Calculated properties

We ran B3LYP-D4/C-PCM on the intermediate in the aqueous oxidation of the Si-Si bond of SiH2(SiH3)-SiH3 (a cluster model of silicon) by H2O2 with F⁻ (3 further explicit waters, etchant at 1 mol/L, its parts already together, multistep oxidation; at this point: with the bond whole) and found that its Si–Si(leaving group) distance is 2.364 Å.

We ran B3LYP-D4/C-PCM on the first transition state in the aqueous cleavage of the Si-Si bond of Si(OH)F-Si on an edge of a ten-atom cage cut from silicon and capped with H, as on a (100) face (a cluster model of silicon) by OH⁻ (3 further explicit waters, etchant at 1 mol/L, associative path; at this point: Si-O forms and H transfer) and found that its Si–Si(leaving group) distance is 2.356 Å, its magnitude of the imaginary frequency ν‡ is 99 1/cm, its length of the partially formed Si-O bond is 2.337 Å and its angle between the forming bond and the leaving-group bond is 83 deg.

We ran B3LYP-D4/C-PCM on the second intermediate in the aqueous cleavage of the Si-Si bond of SiH2F-SiH3 (a cluster model of silicon) by water (3 further explicit waters, in pure water, associative path; at this point: with the bond broken and a new group on the center) and found that its Si–Si(leaving group) distance is 4.121 Å, its d(Si–O) of the new bond is 1.624 Å and its angle between the newly bound group and the leaving group at the reaction center is 44 deg.

When the second transition state in the aqueous cleavage of the Si-Si bond of SiH2(OH)-SiH2BH3⁻ (a cluster model of boron-doped silicon) by HF2⁻ (3 further explicit waters, etchant at 1 mol/L, associative path; at this point: Si-Si breaks and 2 H transfers) is calculated with B3LYP-D4/C-PCM (remark: continuum solvation is poor at so high a charge), the Si–Si(leaving group) distance is 2.895 Å and the magnitude of the imaginary frequency ν‡ is 369 1/cm.

When the first transition state in the aqueous cleavage of the Si-Si bond of Si(SiH3)F2-SiH3 (a cluster model of silicon) by water (helped by ethylenediamine) (3 further explicit waters, etchant at 1 mol/L, associative path; at this point: Si-O forms and H transfer) is calculated with B3LYP-D4/C-PCM, the Si–Si(leaving group) distance is 2.355 Å, the magnitude of the imaginary frequency ν‡ is 603 1/cm, the length of the partially formed Si-O bond is 1.895 Å and the angle between the forming bond and the leaving-group bond is 94 deg.

We ran B3LYP-D4/C-PCM on the first transition state in the aqueous cleavage of the Si-Si bond of SiH2-SiH2 in the ring SiH2(SiH2)3 (a cluster model of amorphous silicon) by HF2⁻ (3 further explicit waters, etchant at 1 mol/L, associative path; at this point: Si-F forms) and found that its Si–Si(leaving group) distance is 2.362 Å, its magnitude of the imaginary frequency ν‡ is 100 1/cm, its length of the partially formed Si-F bond is 2.184 Å and its angle between the forming bond and the leaving-group bond is 90 deg.

When the first intermediate in the aqueous cleavage of the Si-Si bond of SiH2(OH)-SiH2BH3⁻ (a cluster model of boron-doped silicon) by OH⁻ (3 further explicit waters, etchant at 1 mol/L, associative path; at this point: adduct) is calculated with B3LYP-D4/C-PCM (remark: continuum solvation is poor at so high a charge), the Si–Si(leaving group) distance is 2.364 Å.

When the third transition state in the aqueous cleavage of the Si-Si bond of Si(SiH3)2(OH)-SiH3 (a cluster model of silicon) by OH⁻ with N(CH3)4⁺ (3 further explicit waters, etchant at 1 mol/L, its parts already together, associative path; at this point: H transfer) is calculated with B3LYP-D4/C-PCM, the Si–Si(leaving group) distance is 4.061 Å and the magnitude of the imaginary frequency ν‡ is 1019 1/cm.

When the second intermediate in the aqueous cleavage of the Si-Si bond of Si(SiH3)F2-SiH3 (a cluster model of silicon) by water (3 further explicit waters, in pure water, associative path; at this point: with the bond broken and a new group on the center) is calculated with B3LYP-D4/C-PCM, the Si–Si(leaving group) distance is 4.157 Å, the d(Si–O) of the new bond is 1.621 Å and the angle between the newly bound group and the leaving group at the reaction center is 45 deg.

When the intermediate in the aqueous oxidation of the Si-Si bond of Si(SiH3)(OH)F-SiH3 (a cluster model of silicon) by H2O2 (3 further explicit waters, etchant at 1 mol/L, multistep oxidation; at this point: adduct) is calculated with B3LYP-D4/C-PCM, the Si–Si(leaving group) distance is 2.367 Å.

We ran B3LYP-D4/C-PCM on the second intermediate in the aqueous cleavage of the Si-Si bond of Si(SiH3)2(OH)-SiH3 (a cluster model of silicon) by water (4 further explicit waters, in pure water, associative path; at this point: adduct) and found that its Si–Si(leaving group) distance is 2.465 Å.

We ran B3LYP-D4/C-PCM on the intermediate in the aqueous oxidation of the Si-Si bond of SiH(OSiH3)2-SiH3 (a cluster model of silicon's native oxide) by peracetic acid (3 further explicit waters, etchant at 1 mol/L, multistep oxidation; at this point: adduct) and found that its Si–Si(leaving group) distance is 2.363 Å.